| Crystal | Symmetry | Theory | Remark | Formation energy [eV atom⁻¹] | experiment |
|---|---|---|---|---|---|
| TiPdPt2Si3Ge | Pm | r2SCAN | doubtful: it includes the strain energy of another functional's geometry | -0.53 | - |
| LiCuClBr | P3m1 | PET-MAD-S 1.6 (machine-learned potential) | - | -1.19 | - |
| D022 TiAl3 | - | PET-OMAD-S (machine-learned potential) | - | -0.41 | formation enthalpy -0.369 eV/atom |
| zinc-blende ZnS | F-43m | MACE-MPA-0+D3(BJ) (machine-learned potential) | - | -0.87 | formation enthalpy -206 kJ/mol (zincblende, 298.15 K) |
| PtPdTe4 | C2/m | PET-MAD-S 1.6 (machine-learned potential) | - | -0.40 | - |
| BeFeNiSi | F-43m | PET-OMat-S (machine-learned potential) | - | -0.48 | - |
| AgNiAu2Sn2 | Cmcm | PET-OMat-S (machine-learned potential) | - | -0.10 | - |
| YRu2Si2 | I4/mmm | r2SCAN | - | -0.98 | - |